Computed values

## Y2AuPd3 in #99, uniaxial [100] strain of +0.5%
DFT-HSE06 results
energy relative to the unstrained structure: 0.103 meV/atom
uniaxial stress (+ tensile, − compressive): 0.332 GPa

## Fe5Ga in #123
DFT-PBEsol results
remark: doubtful
mean atomic volume: 11.2 Å³ per atom

## NaHg2GaS4 in #121, in the AgHg2GaS4 lattice
DFT-PBEsol results
C33: 72.97 GPa
C44: 14.74 GPa
VRH Poisson's ratio: 0.435

## TiSn3S6Te2 in P3m1
rSCAN results
remark: doubtful: it includes the strain energy of another functional's geometry
E_f: -0.59 eV/atom

## 1T-TaS2 in #164
PET-OMat-S (machine-learned potential) results
remark: doubtful: it includes the strain energy of another functional's geometry
relative energy vs. the Fmm2 polymorph: 13.74 meV/atom

## Co2Ni3Al3 in #123
PET-OMat-S (machine-learned potential) results
E_f: -0.40 eV/atom

## ZrHf2Se4Te2 in P3m1
r2SCAN+rVV10 results
E_f: -1.37 eV/atom

## PtCu3Al6 in P3m1, +2.4% biaxial strain in the (0001) plane
DFT-r2SCAN results
cell length a: 4.256 angstrom
c-axis length: 9.908 angstrom
calculated density: 5.850 g/cm3
average distance from each atom to its closest neighbor: 2.462 angstrom
shortest Al–X distance (X in the first shell): 2.410 angstrom
first-shell Al bond distance (max.): 3.110 angstrom

## PSeCl in P21/m
vdW-DF2 results
Im(ñ) at 193 nm: 1.612

## Ti5Ni3 in P4/mmm
DFT-r2SCAN results
cell length a: 2.976 angstrom
c-axis length: 12.88 angstrom
calculated density: 6.047 g/cm3
average distance from each atom to its closest neighbor: 2.598 angstrom

## Si2Ge in #194
DFT-r2SCAN results
E_f: 0.76 eV/atom

## Ti7GaN2 in #225
rMS-RPBEl results
E_f: -0.83 eV/atom

## TiMnCoGa in #216, (001) in-plane biaxial strain of -1.6%
AM05 results
electronic density of states near the Fermi level (within about 0.2 eV): 1.049 states/eV per atom
⟨vF⟩: 1.324 10⁵ m/s
spin polarization near the Fermi level: -87.67 %
largest on-site spin moment: 0.838 μB

## ordered Na0.5Li0.5TaO3 in #146, ordered R3 structure with 100% unlike-atom pairs
DFT-PBEsol results
mean atomic volume: 11.3 Å³ per atom

## Be8HfTa3 in Fmmm
HISS results
electronic density of states near the Fermi level (within about 0.4 eV): 0.244 states/eV per atom

## Sn7S5Se2 in #166
DFT-PBEsol results
theoretical Eg: 0.00 eV

## BePbPSb in Cc, on the lattice of BeSnPSb
DFT-r2SCAN results
compression modulus: 68 GPa

## Ti2PdAuGa4 in #38
DFT-PBEsol results
mean atomic volume: 15.8 Å³ per atom

## Hf2RhZn3 in #99
PET-MAD-S 1.6 (machine-learned potential) results
remark: without LO-TO splitting
ω_max(Γ): 196 1/cm

## RuO4 in #15, (001) in-plane biaxial strain of -1%
r2SCAN+D3(BJ) results
energy relative to the unstrained structure: 0.647 meV/atom
mean in-plane normal stress in the tension-positive convention: -0.385 GPa

## Sc2S2Se in #71
SCAN+rVV10 results
theoretical min. direct gap: 1.904 eV

## ordered In0.4Al0.6P in #160
GFN1-xTB (tight binding) results
Hill-averaged shear modulus GH: 30.37 GPa
Young's modulus (Voigt–Reuss–Hill average): 79.38 GPa
C11: 113.3 GPa
C12: 48.43 GPa
C13: 41.98 GPa
C33: 126.1 GPa

## VSe in #194, (10-10) in-plane biaxial strain of -2.4%
DFT (LDA) results
remark: not the ground state
electronic density of states near the Fermi level (within about 0.2 eV): 1.044 states/eV per atom
⟨vF⟩: 2.261 10⁵ m/s
spin polarization near the Fermi level: 61.74 %
largest on-site spin moment: 2.603 μB

## NiGeS3 in #162
vdW-DF results
magnetic moment: 0.18 μB per atom

## CeFeGa2 in #63
MS0 results
remark: doubtful: it relaxed to a cell whose proportions differ from the given one's by over 8%
E_f: -0.31 eV/atom

## Ca2AuO2I in R-3m, +1.5% biaxial strain in the (10-10) plane
DFT-r2SCAN results
median energy of optical transitions: 6.967 eV
energy relative to the unstrained structure: 2.803 meV/atom
mean in-plane normal stress in the tension-positive convention: 1.491 GPa

## Heusler NbCo2Al in Fm-3m, -0.5% uniaxial strain along [001]
DFT-r2SCAN results
theoretical Eg: 0.00 eV

## Cs2ZnGeSe4 in #125
DFT-PBEsol results
mean atomic volume: 30.1 Å³ per atom

## Mg4La2AuAg in #38, (010) in-plane biaxial strain of +2.4%
PET-MAD-S 1.6 (machine-learned potential) results
energy relative to the unstrained structure: 4.614 meV/atom
mean in-plane normal stress in the tension-positive convention: 1.092 GPa

## Mn15Co in Cmmm
DFT-r2SCAN results
remark: doubtful
E_f: 0.00 eV/atom

## HgGaCl4 in #2, uniaxial [100] strain of -2.4%
GW (G0W0@r2SCAN) results
theoretical min. direct gap: 5.355 eV

## PtPd5As in P4/mmm, -1.5% biaxial strain in the (001) plane
DFT-PBEsol results
electronic density of states near the Fermi level (within about 0.2 eV): 0.711 states/eV per atom
energy relative to the unstrained structure: 5.206 meV/atom
mean in-plane normal stress in the tension-positive convention: -3.527 GPa